Simulation summary

Compound & Symmetry & System & Functional & Work function [eV] \\
\hline
PdAuSn8 & - & thin (010)-oriented layer, slab thickness of about 12 Å, surface indexed in the ordered cell & DFT (PBE) & 4.0 \\
NiCoO2 & R-3m & (11-20) surface, 5.6 Å film & DFT (PBEsol) & 4.6 \\